r²SCAN+rVV10 run on a-Al₂O₃ (7.2 OH/nm²), reaction [C2H5S2]* + MoO2Cl2 → Cl* + [C2H5S2]MoO2Cl at a full inhibitor layer of 1,2-ethanedithiol (bound by ethanedithiol + OH* → C2H5S2* + H2O; 2.7 per nm²), less one molecule per cell,, A = 1.11 nm² per cell (remark: one patch of a glass that a learned potential made; the slab has a lower form) finished: interatomic distance between the reacting molybdenum and sulfur atoms at the transition state = 2.43 Å, interatomic distance between the reacting chlorine and aluminum atoms at the transition state = 2.46 Å, interatomic distance between the reacting molybdenum and chlorine atoms at the transition state = 2.57 Å, interatomic distance between the reacting sulfur and aluminum atoms at the transition state = 2.77 Å